Calculated properties

low-density a-InGaZnO4 model with ρ = 5.53 g·cm⁻³, O atom (bonded to 1 In, 1 Ga and 2 Zn; 2.30 Å from the defect) at an O vacancy (charge +2; the missing O was bonded to 3 Ga and 1 Zn; nearest metals Ga at 2.1 Å, Zn at 2.3 Å, Ga at 2.4 Å, Ga at 2.4 Å and Ga at 3.1 Å) by r²SCAN (remark: such values missed their lab check; a learned potential made the glass; the sign means little, as η is near 1) => quadrupole coupling C_Q of ¹⁷O -2.09 MHz, field-gradient asymmetry η 0.97